Simulation summary

formula  space group  case  method  mean density of states in a window of roughly ±0.2 eV centred on E_F [states/eV per atom]
tetragonal BaAg4Sb2(100) surface  No. 136  8.5 Å thick layer  HSE06  0.207